First-principles data

Within GGA-PBEsol, cubic cadmium telluride(110) (thickness t = 13.8 Å) is found to have a mean nearest-neighbour (NN) spacing of 2.775 Å, a film thickness (nucleus to nucleus) of 11.93 Å and a minimum distance between any two atoms of 2.758 Å.